First-principles data

formula & case & functional & remark & result \\
\hline
hydroxylated α-cristobalite SiO2(101) (single silanols, 4.9 OH/nm²) & reaction O-Si(SiCl3)Cl2* + H2 → O-SiH(SiCl3)Cl* + HCl (co-reactant's ligand exchange; following O-H* + Si2Cl6 → O-Si(SiCl3)Cl2* + HCl; the grafted Si is bonded to one O of the surface; SiCl3 = trichlorosilyl), 1.63 nm² cell & HSE06-D3(BJ)//r²SCAN+rVV10 with a ωB97M-V cluster correction & r2SCAN+rVV10 missed its lab check on barriers & E(TS) − E(adsorbed reactants) 2.14 eV; ETS relative to the separated reactants 2.06 eV; back-reaction barrier from the surface-bound products 1.36 eV; overall activation energy (maximum energy increase from any state to any later state, including desorption) 2.14 eV \\
chlorine-passivated (2×1) reconstruction of the germanium (001) surface, outside the reaction site & reaction I* + H* → HI(g) (recombinative desorption) at the two atoms of one dimer (Ge-I and Ge-H), 2.56 nm² cell & RPBE//r²SCAN+rVV10 & r2SCAN+rVV10 missed its lab check on barriers; the saddle covers only part of the step & Ea 1.23 eV; reverse barrier height with respect to the products in their adsorbed state 0.20 eV; overall activation energy, largest rise from any state to a later one, with desorption included 1.36 eV \\
NH2/NH-terminated β-Si3N4(0001) (6.0 NH2/nm², 6.0 NH/nm²) & etch step (*N)2Si(OH)2 + H2O(g) + H2O(g) → (*N)Si(OH)3 + *NH + H2O(g) (H2O breaking the Si-N back bond, with a second H2O as the proton's relay; once the site has reacted with 1 H2O; the site also has a dative bond to *NH2), 1.50 nm² cell & RPBE//r²SCAN+rVV10 & r2SCAN+rVV10 missed its lab check on barriers; a higher saddle may lie on the way; a lower path may exist; includes the relief of any strain from the step before; other bonds change too & activation barrier from an intermediate 3.05 eV; barrier height relative to the separated reactants 2.09 eV; energy barrier for the back reaction from the adsorbed product complex 3.54 eV \\